| Crystal | Space group | Theory | Average volume per atom [A^3/atom] |
|---|---|---|---|
| SrSbO3 | R-3 | HSE06 | 14.3 |